Computed values

Calculations on Bi₂HgSnF₅ [P1̄] (treated as non-magnetic) with DFT (r2SCAN) yield a ΔE_f of -1.87 eV atom⁻¹.
With DFT (r2SCAN), we obtain for low kalsilite (KAlSiO₄) a mass per unit volume of 2.61 g/cm³, a formation energy ΔE_cp relative to the most competing phases of -52 meV atom⁻¹ and a cohesive energy of 5.95 eV atom⁻¹. Measurements on it find a density of 2.6 g/cm³ (kalsilite).
With r2SCAN+rVV10, we obtain for LaIn₃Te₄ [Pm3̄m] a mass per unit volume of 6.33 g/cm³, a formation energy ΔE_cp relative to the most competing phases of 115 meV atom⁻¹, a cohesive energy of 3.54 eV atom⁻¹ and a DOS(E_F) of 0.43 per eV per atom.
With DFT (r2SCAN), we obtain for Na₃AuN₄ [P3̄m1] (remark: the magnetic order is undecided) a net magnetization of 0.08 Bohr magnetons per atom.
With r2SCAN+D4, we obtain for BiI₂Br [C2/m] a minimum VB1–VB2 splitting over states near the VBM of 0.02 eV, a m_h* along the lightest direction of 0.86 m0, a hole effective mass in the heaviest direction of 3.74 m0, an energy separation between the highest and second-highest valence bands at the VBM k-point of 0.29 eV and a mean in-plane effective mass of electrons m_e* of 0.28 m0.
With DFT (r2SCAN), we obtain for PbTeO3 [R3m] a m_e* of 0.39 m0.
With DFT (r2SCAN), we obtain for Sc4TaN5 [I4/m] a volume of 11.1 Å3/atom.
Calculations on K3RhGe [P21/m] with DFT (r2SCAN) yield a ΔE_f of -0.27 eV atom⁻¹.
Calculations on TlCrO₃ [Pnma] with r2SCAN+U yield a volume of 11.1 Å3/atom.
With isotropic Eliashberg theory in PBEsol, we obtain for Sc₃BSb [Pm3̄m] a T_c (isotropic Migdal–Eliashberg) of 0.0 K.
With Boltzmann equation in PET-OMAD, on a structure that the potential relaxed and DFT didn't, we obtain for Zr₂Ru₃Sb₂ [R3m] (temperature: 300) a relative coherence contribution to the lattice thermal conductivity at room temperature (BTE, machine-learned potential) of 1 %, a four-phonon scattering rate normalized to the total rate for heat-carrying phonons at room temperature (BTE with MLP force constants) of 5 % and a phonon mean-free-path at a normalised accumulated thermal conductivity of 0.5 at room temperature (Peierls–Boltzmann equation, ML interatomic potential) of 31.1 nm.
Calculations on KNaH₂ [R3̄m] with DFT (r2SCAN) yield a net magnetization of 0.00 Bohr magnetons per atom.
Calculations on NiRhH₂ [R3̄m] with isotropic Eliashberg theory in PBEsol yield a T_c (isotropic Migdal–Eliashberg) of 0.1 K.
Calculations on DyBiO3 [R3c] with DFT (r2SCAN) yield a mass per unit volume of 8.80 g/cm³ and a formation energy ΔE_cp relative to the most competing phases of 44 meV atom⁻¹.
Calculations on LiMg₂ReO₆ [R3] with DFT (r2SCAN) yield a net magnetization of 0.00 Bohr magnetons per atom.
Calculations on PbPtS [R3] with hybrid DFT (HSE06) yield a ΔE_f of -0.43 eV atom⁻¹.